{"formula": "gas-phase reaction BMe2(NMe2) → BMe(NMe2) + Me", "xc": "a collision-limit estimate on r2SCAN-D4//PBE0-D3(BJ)", "remark": "not checked against measurements", "log10 of an upper bound on the high-pressure rate constant in s⁻¹ at 200 °C": -24.3, "log10 of an upper bound on the high-pressure rate constant in s⁻¹ at 300 °C": -16.8, "log10 of an upper bound on the high-pressure rate constant in s⁻¹ at 400 °C": -11.5}
{"formula": "bare TiN(100)", "case": "H2O adsorbed on a full inhibitor layer of aniline (bound by aniline → C6H6N* + ½ H2; 4.5 per nm²), 1.78 nm² cell", "xc": "transition-state theory on optB88-vdW//r2SCAN+rVV10", "remark": "r2SCAN+rVV10 missed its lab check on layers' densities and losses", "Arrhenius activation energy for molecular desorption (250 °C) [eV]": 1.08, "log10 of the molecular desorption rate constant in s⁻¹ at 150 °C": 4.1, "log10 of the molecular desorption rate constant in s⁻¹ at 250 °C": 6.6, "log10 of the molecular desorption rate constant in s⁻¹ at 350 °C": 8.2, "log10 of the molecular desorption rate constant in s⁻¹ at 450 °C": 9.4}
{"formula": "bare Si(100), with buckled dimers (p(2×2))", "case": "Cl atom (bonded to Si; Cl-Si 2.26 Å) of intact adsorbed Si2Cl6, coverage 0.85 per nm²", "xc": "r2SCAN on r2SCAN+rVV10 geometries", "remark": "at best metastable, as a reacted form is lower", "ground-state Bader charge of Cl [e]": -0.74, "q_Bader(Cl) with the core hole (hole charge included) [e]": -0.06, "increase in the adsorbate's Bader electron population with the core hole (an overestimate of the charge transfer)": 0.38}
{"formula": "a-Al2O3 (7.2 OH/nm²)", "case": "surface O atom (bonded to H and 2 Al; donating an H bond to O; 2.5 Å below the adsorbate-free surface's top heavy atom) beside intact adsorbed TaF5, at a coverage of 0.90/nm²", "xc": "r2SCAN+rVV10", "remark": "one small patch, and a learned potential made the glass; the surface is metastable, as it has a lower form; a bond of the surface opens", "O–H bond length [Å]": 1.00, "minimum bond distance r_min(O–Al) [Å]": 1.79, "longest O-Al bond distance [Å]": 1.80, "r(H···O) as hydrogen-bond donor [Å]": 1.78}